crystal & symmetry & method & zero-frequency birefringence at the independent-particle level & zero-frequency IPA refractive index n(0) \\
\hline
SnMgNa2S4 & P2/m, monoclinic & r²SCAN+rVV10 with independent particles and HSE06's gap, at long wavelengths & 0.133 & 2.32 \\
TlIn7S8 & R3m & r²SCAN+rVV10 with independent particles and HSE06's gap, at long wavelengths & 0.186 & 2.62 \\